Calculated properties

## nevskite (BiSe), one bismuth and one selenium atom with their lattice sites swapped, charge: 0
r2SCAN+rVV10 results
energy to exchange two nearby atoms: 0.15 eV